Computed values

Formula	Symmetry	System	Functional	ΔE_sub [eV]
VIr3	Pm-3m	substitutional Ti impurity at the vanadium site, sublattice concentration 1/8	PET-MAD-S 1.6 (machine-learned potential)	-1.19